First-principles data

HSE06 run on HfTaTi₂N₄ (No. 25), on the lattice of HfZrTi2N4 finished: calculated Eg = 0.0 eV
HSEsol+SOC run on HfTa₃C₂As₂ (No. 156) finished: calculated Eg = 0.0 eV
rev-vdW-DF2 run on Pd₄AuSn (No. 12), +1.5% uniaxial strain along [001] finished: calculated Eg = 0.0 eV
r²SCAN0 run on Ag₂B₂SeTe₃ (No. 5) finished: calculated Eg = 2.6 eV
M11 run on Rb₄HCl₃ (No. 65), at 8 GPa finished: calculated Eg = 9.5 eV
PBEsol+DMFT run on Ti₃Rh (No. 63) finished: calculated Eg = 0.0 eV
HISS run on CoCuSn₂ (No. 164) finished: calculated Eg = 0.0 eV
r2SCAN run on Ga₂SeS₂ (No. 44) finished: calculated Eg = 1.1 eV
B1WC run on SrPtF (No. 166) finished: calculated Eg = 0.6 eV
B3PW91 run on InAlPSb (Pmm2), at 2 GPa finished: calculated Eg = 1.3 eV
HSE06 run on Gd3RhZn2 (P4/mmm) finished: calculated Eg = 0.0 eV
DD-RSH-CAM run on cubic In₂Ge₂O₇ finished: calculated Eg = 4.3 eV [expt.: In2Ge2O7 (C2/m): band gap = 4.43 eV]
HSE06 run on Zn₂SnTe₂Se₂ (No. 3), at 6 GPa finished: calculated Eg = 0.5 eV
mTASK run on CdHgZn₂Se₄ (No. 156) finished: calculated Eg = 1.4 eV
LDA run on In₃Al₂SbTe₆ (No. 12) finished: calculated Eg = 0.0 eV
TASK run on Sn₂S₃Se (No. 156) finished: calculated Eg = 0.0 eV